First-principles data

Q: What does r²SCAN give for the (110) facet of SnCu$_2$SSe$_2$ (#36) (slab thickness = 11.8 Å)?
A: The average nearest-neighbor distance is 2.337 Å, the film thickness measured between the outermost atomic centers is 10.20 Å and the shortest interatomic distance is 2.181 Å.